the cubic Sr6Sn2N (111) surface (space group Fm-3m, no. 225) was studied in r2SCAN, where its E_vac − E_F equals 3.00 eV.